crystal & symmetry & case & theory & result \\
\hline
Ca2TiTaO6 & P4/mmm & on the lattice of Sr2TiTaO6 & PBE+U & density of electronic states g(E) within roughly 0.2 eV on either side of the Fermi level 0.233 states/eV per atom \\
NbTi & P3m1, #156 & - & PBEsol & calculated bandgap energy 0.00 eV \\